Calculated properties

[PBEsol] TiRuPtAl (110) surface (No. 99), 6.6 Å thick film: work function φ = 4.78 eV
[PBEsol] NbP2 (C2/m), (110) surface, 12.0 Å film: work function φ = 5.03 eV
[HSE06] TiNb₂Ru₆Al₃ (001) surface (No. 71), 6.5 Å thick film: work function φ = 4.50 eV
[HSE06] Cu₇Zn₂Ga₂ (010) surface (No. 44), 5.4 Å thick film: work function φ = 4.32 eV
[r²SCAN] Sc₅Co₂ (110) surface (No. 15), 10.8 Å thick film: work function φ = 3.13 eV
[PBEsol] MnFe4Al3 (P4/mmm), (110) surface, 7.9 Å film: work function φ = 4.74 eV
[r²SCAN] Cs2TaI6 (Fm-3m), (111) surface, 13.1 Å film: work function φ = 3.81 eV
[HSE06] ScHf₂Zr₄ (101̄1) surface (No. 166), 8.2 Å thick film: work function φ = 3.66 eV
[HSE06] Ti₂Ru (100) surface (No. 139), 7.6 Å thick film: work function φ = 3.36 eV
[r2SCAN+SOC] TiPd2In (P63/mmc), (10-10) surface, 3.8 Å film: work function φ = 4.43 eV
[r2SCAN+D3(BJ)+SOC] SnGe₃C₂ (112̄0) surface (No. 156), 5.4 Å thick film: work function φ = 4.64 eV
[r2SCAN+SOC] VW (110) surface (No. 129), 8.7 Å thick film: work function φ = 4.91 eV
[rev-vdW-DF2] TiTa₂Ru₅Al₂ (101) surface (No. 123), 12.1 Å thick film: work function φ = 4.19 eV
[HSE06] Ag₆Cu (112̄0) surface (No. 148), 7.5 Å thick film (remark: doubtful): work function φ = 3.90 eV
[LDA] MnAsSe₄, neutral selenium antisite on the arsenic site in a sheet, supercell size: 36 atoms: work function φ = 5.61 eV
[PBEsol] V₄AgTe₈ (001) surface (No. 216), 10.9 Å thick film: work function φ = 4.98 eV